Computed values

Calculations on alpha-iron tetraphosphide with HSE06 yield a calculated least direct gap of 2.15 eV and a calculated band gap with spin-orbit coupling of 2.04 eV. Measurements on it find a band gap of 0.32 eV (monoclinic, 300 K, thermal gap, twice the resistivity activation energy, resistivity vs temperature).

With HSE06, we obtain for orthorhombic Cs₂Pd₂RhS₄ (Fmmm) a calculated least direct gap of 1.46 eV.